Computed values

NbGe2 [I4/mmm]; PET-OMAD-S (machine-learned potential); G_VRH: 94.70 GPa; VRH-averaged elastic modulus E: 231.3 GPa; elastic modulus C11: 205.8 GPa; elastic modulus C12: 122.3 GPa; elastic modulus C13: 75.41 GPa; elastic modulus C33: 288.1 GPa
I1 Mg1 S1 Sb1 Se1 [#12]; PBEsol; G_VRH: 23.94 GPa; VRH-averaged elastic modulus E: 59.52 GPa; max. Γ phonon freq. (computed cell): 306.8 1/cm; mixing energy relative to MgSbSe2I and MgSbS2I in the C2/m structure: -2.173 meV/atom; ν_VRH: 0.243; polycrystalline longitudinal sound velocity: 3.750 km/s
Hg5 S1 Se4 [#139]; SevenNet-l3i5 (machine-learned potential); G_VRH: 14.77 GPa; VRH-averaged elastic modulus E: 40.67 GPa; elastic modulus C11: 79.04 GPa; elastic modulus C12: 42.52 GPa; elastic modulus C13: 46.60 GPa; elastic modulus C33: 65.92 GPa
Al1 Br6 Rb1 [#1]; PBEsol; G_VRH: 2.49 GPa; VRH-averaged elastic modulus E: 6.44 GPa; ν_VRH: 0.295; polycrystalline longitudinal sound velocity: 1.630 km/s; transverse wave speed cT in a polycrystalline solid: 0.879 km/s
As2 In5 P2 Sb1 [#44]; r²SCAN; G_VRH: 29.01 GPa; VRH-averaged elastic modulus E: 74.58 GPa; ν_VRH: 0.285; Vickers hardness HV from an empirical formula: 4.381 GPa; polycrystalline longitudinal sound velocity: 4.282 km/s
Cd2 Mg1 Se6 Zn3 [#25]; PET-OMAD-S+D3(BJ) (machine-learned potential); G_VRH: 18.70 GPa; VRH-averaged elastic modulus E: 50.84 GPa; ν_VRH: 0.359; polycrystalline longitudinal sound velocity: 4.010 km/s; transverse wave speed cT in a polycrystalline solid: 1.880 km/s; Debye temperature from elastic constants: 218.3 K
zinc-blende SiGe [#216], at 4.5 GPa; LDA; G_VRH: 60.04 GPa; VRH-averaged elastic modulus E: 151.1 GPa; elastic modulus C11: 162.2 GPa; elastic modulus C12: 75.05 GPa; elastic modulus C44: 74.44 GPa
Co1 Fe1 In1 Ti1 [#216]; PET-OMAD-S (machine-learned potential); G_VRH: 90.62 GPa; VRH-averaged elastic modulus E: 233.4 GPa; elastic modulus C11: 295.7 GPa; elastic modulus C12: 127.2 GPa; elastic modulus C44: 95.15 GPa; ν_VRH: 0.288
Ca2 Cu3 Sn1 [#166]; SevenNet-l3i5 (machine-learned potential); G_VRH: 23.89 GPa; VRH-averaged elastic modulus E: 63.56 GPa; elastic modulus C11: 99.22 GPa; elastic modulus C12: 42.17 GPa; elastic modulus C13: 46.49 GPa; elastic modulus C33: 92.08 GPa
Si1 W1 [#129]; PET-OMAD-S (machine-learned potential); G_VRH: 140.9 GPa; VRH-averaged elastic modulus E: 351.8 GPa; elastic modulus C11: 334.1 GPa; elastic modulus C12: 193.7 GPa; elastic modulus C13: 159.3 GPa; elastic modulus C33: 404.7 GPa
MnGaAl2 [I4/mmm]; HSE06 (remark: doubtful); G_VRH: 48.82 GPa; VRH-averaged elastic modulus E: 118.8 GPa; elastic modulus C11: 138.6 GPa; elastic modulus C12: 49.00 GPa; elastic modulus C13: 24.66 GPa; elastic modulus C33: 154.9 GPa
Mg3AlB8 [P6/mmm]; MACE-MPA-0 (machine-learned potential); G_VRH: 109.1 GPa; VRH-averaged elastic modulus E: 273.5 GPa; elastic modulus C11: 412.5 GPa; elastic modulus C12: 107.5 GPa; elastic modulus C13: 61.46 GPa; elastic modulus C33: 384.9 GPa
Hg5Zn2Te7 [I-4m2]; PET-OMat-S (machine-learned potential); G_VRH: 15.71 GPa; VRH-averaged elastic modulus E: 40.97 GPa; elastic modulus C11: 60.45 GPa; elastic modulus C12: 15.20 GPa; elastic modulus C13: 28.85 GPa; elastic modulus C33: 46.68 GPa
Ag1 Cd2 In1 S4 [#8]; PET-OMAD-S (machine-learned potential); G_VRH: 16.01 GPa; VRH-averaged elastic modulus E: 43.98 GPa; ν_VRH: 0.373; polycrystalline longitudinal sound velocity: 4.015 km/s; transverse wave speed cT in a polycrystalline solid: 1.805 km/s; Debye temperature from elastic constants: 209.2 K
Bi2 Mg1 Sn2 [#36]; MACE-MPA-0 (machine-learned potential); G_VRH: 8.59 GPa; VRH-averaged elastic modulus E: 23.53 GPa; ν_VRH: 0.370; polycrystalline longitudinal sound velocity: 2.350 km/s; transverse wave speed cT in a polycrystalline solid: 1.067 km/s; Debye temperature from elastic constants: 115.4 K
Cd1 Mg1 Te3 Zn1 [#160]; SevenNet-l3i5+D3(BJ) (machine-learned potential); G_VRH: 12.86 GPa; VRH-averaged elastic modulus E: 35.01 GPa; elastic modulus C11: 58.79 GPa; elastic modulus C12: 35.23 GPa; elastic modulus C13: 28.79 GPa; elastic modulus C33: 75.34 GPa
HfZr2CN2 [Imm2]; PET-OMAD-S (machine-learned potential); G_VRH: 150.6 GPa; VRH-averaged elastic modulus E: 372.2 GPa; ν_VRH: 0.236; polycrystalline longitudinal sound velocity: 6.852 km/s; transverse wave speed cT in a polycrystalline solid: 4.027 km/s; Debye temperature from elastic constants: 581.2 K
Ga5 N4 Sb1 [#44]; PET-MAD-S 1.6 (machine-learned potential); G_VRH: 71.19 GPa; VRH-averaged elastic modulus E: 179.9 GPa; ν_VRH: 0.263; polycrystalline longitudinal sound velocity: 5.909 km/s; transverse wave speed cT in a polycrystalline solid: 3.349 km/s; Debye temperature from elastic constants: 462.6 K
GaAl2BAs4 [P3m1]; GFN1-xTB (tight binding); G_VRH: 32.44 GPa; VRH-averaged elastic modulus E: 85.65 GPa; elastic modulus C11: 122.3 GPa; elastic modulus C12: 62.19 GPa; elastic modulus C13: 43.70 GPa; elastic modulus C33: 174.7 GPa
γ-copper(I) iodide [#216], at 2 GPa; LDA; G_VRH: 17.94 GPa; VRH-averaged elastic modulus E: 49.37 GPa; elastic modulus C11: 79.57 GPa; elastic modulus C12: 59.55 GPa; elastic modulus C44: 26.51 GPa [measured: CuI (sphalerite, F-43m) at ambient pressure: C11 = 45.1 GPa, C12 = 30.7 GPa, C44 = 18.2 GPa]
Bi1 Ga2 Sb1 [#115]; PBEsol; G_VRH: 24.57 GPa; VRH-averaged elastic modulus E: 62.67 GPa; elastic modulus C11: 83.12 GPa; elastic modulus C12: 21.64 GPa; elastic modulus C13: 34.79 GPa; elastic modulus C33: 69.54 GPa
TiNi2 [Fd-3m]; PET-OMat-S (machine-learned potential); G_VRH: 90.73 GPa; VRH-averaged elastic modulus E: 233.6 GPa; elastic modulus C11: 273.1 GPa; elastic modulus C12: 137.9 GPa; elastic modulus C44: 110.5 GPa; ν_VRH: 0.287
In2 Lu2 N7 Sc3 [#160]; MACE-MPA-0 (machine-learned potential); G_VRH: 124.6 GPa; VRH-averaged elastic modulus E: 304.3 GPa; elastic modulus C11: 390.3 GPa; elastic modulus C12: 109.6 GPa; elastic modulus C13: 84.42 GPa; elastic modulus C33: 314.6 GPa
Ag1 Zn5 [#189]; MACE-MPA-0 (machine-learned potential); G_VRH: 21.90 GPa; VRH-averaged elastic modulus E: 59.64 GPa; elastic modulus C11: 101.2 GPa; elastic modulus C12: 54.60 GPa; elastic modulus C13: 62.08 GPa; elastic modulus C33: 85.98 GPa
Al1 Cu1 Zr1 [#187]; SevenNet-0 (machine-learned potential) (remark: doubtful); G_VRH: 36.35 GPa; VRH-averaged elastic modulus E: 98.64 GPa; elastic modulus C11: 179.9 GPa; elastic modulus C12: 101.3 GPa; elastic modulus C13: 96.70 GPa; elastic modulus C33: 118.3 GPa
Pt1 S3 Se3 Sn2 [#156]; rVV10; G_VRH: 20.91 GPa; VRH-averaged elastic modulus E: 53.58 GPa; elastic modulus C11: 121.2 GPa; elastic modulus C12: 39.16 GPa; elastic modulus C13: 23.59 GPa; elastic modulus C33: 33.16 GPa
gallium niobate [#109]; PET-MAD-S 1.6 (machine-learned potential); G_VRH: 97.11 GPa; VRH-averaged elastic modulus E: 253.1 GPa; elastic modulus C11: 404.9 GPa; elastic modulus C12: 53.44 GPa; elastic modulus C13: 157.8 GPa; elastic modulus C33: 395.3 GPa
Al1 Ga1 N1 P1 [#9]; PET-OMat-S (machine-learned potential); G_VRH: 68.43 GPa; VRH-averaged elastic modulus E: 171.4 GPa; ν_VRH: 0.252; Vickers hardness HV from an empirical formula: 10.33 GPa; polycrystalline longitudinal sound velocity: 7.331 km/s; transverse wave speed cT in a polycrystalline solid: 4.220 km/s
TaMoRh6 [P-6m2]; SevenNet-0 (machine-learned potential); G_VRH: 57.35 GPa; VRH-averaged elastic modulus E: 159.7 GPa; elastic modulus C11: 320.1 GPa; elastic modulus C12: 204.3 GPa; elastic modulus C13: 204.3 GPa; elastic modulus C33: 364.1 GPa
Pb2ZnSn3S6 [C2/m]; PBEsol; G_VRH: 19.42 GPa; VRH-averaged elastic modulus E: 50.60 GPa; ν_VRH: 0.303; polycrystalline longitudinal sound velocity: 3.353 km/s; transverse wave speed cT in a polycrystalline solid: 1.783 km/s
Mg2SiTe4 [I-42m]; GAM; G_VRH: 10.96 GPa; VRH-averaged elastic modulus E: 28.28 GPa; elastic modulus C11: 34.10 GPa; elastic modulus C12: 13.05 GPa; elastic modulus C13: 19.22 GPa
Ba1 In3 La1 Zn1 [#156]; MACE-MPA-0 (machine-learned potential); G_VRH: 19.20 GPa; VRH-averaged elastic modulus E: 47.35 GPa; max. Γ phonon freq. (computed cell): 152.2 1/cm; ν_VRH: 0.233; polycrystalline longitudinal sound velocity: 2.971 km/s; transverse wave speed cT in a polycrystalline solid: 1.753 km/s